compound & symmetry & system & theory & remark & total spin moment per cell [μB] & max. atomic spin moment m_s [μB] \\
\hline
Sr2CuFeO3S & P4/nmm & Y substituting for Sr (9-fold site), 25% Y & HISS & - & 9 & 3.954 \\
MgZn3Se4 & P-43m & neutral Zn vacancy, 32-atom cell & r2SCAN & doubtful: the moment doesn't fit the electron count, so bands are partly filled on this k-mesh & 0.890 & 0.117 \\